First-principles data

* Cs2NaAsCl6 in Fm-3m: WC formation energy -1.8 eV/atom
* HfNbN2 in Pmm2: TM formation energy -1.4 eV/atom
* Al5P2SbAs2 in C2: GGA-PBEsol (remark: doubtful) me* 0.31 m_e
* zinc-blende GaAs in F-43m, +1.2% uniaxial strain along [111]: HSE theoretical bandgap energy 1.3 eV; vs lab value: unstrained GaAs (F-43m): band gap = 1.43 eV (bulk)